Simulation summary

Q: What does PET-OMAD-S (machine-learned potential) give for Mg4Te7O in R3?
A: The highest zone-centre vibration of the computed cell is 406.2 cm⁻¹.

Q: What does LDA give for orthorhombic Ba2PbSrO4 in Cmmm?
A: The highest zone-centre vibration of the computed cell is 434.4 cm⁻¹.

Task: estimate the r2SCAN+D3(BJ) result for triclinic PdPtS4Cl4 in P-1.
Answer: highest zone-centre vibration of the computed cell 460.1 cm⁻¹ and energy of mixing from PtS2Cl2 and PdS2Cl2 in the C2/m structure -0.026 meV/atom

Task: estimate the r2SCAN result for hexagonal LiBaP in P-6m2.
Answer: highest zone-centre vibration of the computed cell 371.0 cm⁻¹

Q: What does PBEsol give for rhombohedral Y2O3 in R-3c?
A: The highest zone-centre vibration of the computed cell is 577.5 cm⁻¹.

Task: estimate the PET-OMat-S (machine-learned potential) result for monoclinic Sn2Ge3Se2S3 in Cm.
Answer: highest zone-centre vibration of the computed cell 233.7 cm⁻¹

Task: estimate the PET-OMat-S (machine-learned potential) result for tetragonal VNi2 in I4/mmm.
Answer: highest zone-centre vibration of the computed cell 284.6 cm⁻¹

Q: What does HSE06+D3(BJ) give for monoclinic BiPTe2Br2 in Pm?
A: The highest zone-centre vibration of the computed cell is 323.7 cm⁻¹.

Task: estimate the HSE06 result for triclinic Ag2Hg4B2Se3S5 in P1.
Answer: highest zone-centre vibration of the computed cell 666.1 cm⁻¹ and energy of mixing from AgHg2BS4 and AgHg2BSe4 in the Pmn21 structure -3.752 meV/atom

Q: What does r2SCAN give for orthorhombic ordered Cd0.75Hg0.25Te in Amm2?
A: The highest zone-centre vibration of the computed cell is 151.3 cm⁻¹ and the energy of mixing from CdTe and HgTe in the P42/mnm structure is 3.423 meV/atom.

Q: What does BEEF-vdW give for monoclinic Ca2Au2AsP in C2/m?
A: The highest zone-centre vibration of the computed cell is 270.1 cm⁻¹ and the energy of mixing from CaAuAs and CaAuP in the P63mc structure is 0.064 meV/atom.

Q: What does PET-MAD-S 1.6+D3(BJ) (machine-learned potential) give for monoclinic MoWS2Se2 in Cm?
A: The highest zone-centre vibration of the computed cell is 410.5 cm⁻¹ and the energy of mixing from MoSSe and WSSe in the Cm structure is -0.429 meV/atom.